Computed values

PBEsol ΔSCF on r²SCAN+rVV10 geometries run on bare m-ZrO2(-111) surface, surface Zr atom (bonded to 6 O, and to O of the adsorbate; 0.8 Å below the adsorbate-free surface's top heavy atom; one of 2 alike) beside intact adsorbed HCOOH, at a coverage of 0.75/nm² (remark: its lab check passed, but had no case like this; at best metastable, as a reacted form is lower; less sure for a transition metal in a compound) finished: Zr 3d5/2 core-level shift with respect to the substrate line = -0.07 eV
PBEsol ΔSCF on r²SCAN+rVV10 geometries run on α-cristobalite SiO2(101) with 4.9 Q³ silanols/nm², Zr atom (in Cl3Zr; bonded to 3 Cl, and to 2 O of the surface) of the adsorbed product of the step O-SiMe3* + ZrCl4 → O-ZrCl3* + SiMe3Cl (earlier: SiMe3(NMe2) binds at O-H and loses NMe2 as HNMe2), at a coverage of 0.61/nm² (remark: not checked against measurements; the product may have lower forms; less sure for a transition metal in a compound) finished: EB(Zr 3d5/2) − EB(Zr 3d5/2 of Zr bonded to 4 Cl in gas-phase ZrCl4) = -0.92 eV